post-perovskite MgGeO₃ (space group Cmcm), -1% biaxial strain in the (010) plane by rMS-RPBEl => elastic strain energy 3.381 meV atom⁻¹, mean in-plane stress σ∥ (positive = tensile) -4.474 GPa
cubic ScNiAs (scandium nickel arsenide) (space group F4̄3m), -0.5% biaxial strain in the (001) plane by LDA => elastic strain energy 0.719 meV atom⁻¹, mean in-plane stress σ∥ (positive = tensile) -1.357 GPa
Tl2HgSiSe4 (space group I-42m), +3% biaxial strain in the (100) plane by PET-OMat-S (machine-learned potential) => elastic strain energy 7.609 meV atom⁻¹, mean in-plane stress σ∥ (positive = tensile) 1.355 GPa
rhombohedral PbSnTe₂ (lead tin telluride) (space group R3m), +1.2% uniaxial strain along [1-100] by LDA => elastic strain energy 0.620 meV atom⁻¹, applied uniaxial stress (σ > 0 for tension) 0.516 GPa